DFT results

Crystal  Symmetry  System  Functional  Remark  Result
cubic strontium titanium trioxide  Pm-3m  -  PBE  -  directionally averaged hole effective mass (harmonic mean) 1.191 m_e
Sc2SeTe2  -  sheet, +3% uniaxial strain in its plane, at right angles to a shortest lattice vector, other dimensions held  PBE  -  directionally averaged hole effective mass (harmonic mean) 0.197 m_e; E_strain 4.968 meV per atom; uniaxial stress (tension positive) 2.039 N/m
disilicon dinitride oxide  Cmc21  -  LDA  -  directionally averaged hole effective mass (harmonic mean) 2.362 m_e
Pb2LaNbO6  C2/m  +1% biaxial strain in the (010) plane, other dimensions held  PBE  doubtful  directionally averaged hole effective mass (harmonic mean) 0.916 m_e
ZrHfPbBaO6  I-4  -  mBJ  -  directionally averaged hole effective mass (harmonic mean) 1.367 m_e
Al2InP2As  Imm2  same cell size and shape as GaAl2P2As  r2SCAN  doubtful  directionally averaged hole effective mass (harmonic mean) 0.524 m_e
AgBiCl4  -  sheet  r2SCAN  doubtful  directionally averaged hole effective mass (harmonic mean) 1.460 m_e
YIn3Sc4N8  Pm  -  r2SCAN  -  directionally averaged hole effective mass (harmonic mean) 0.628 m_e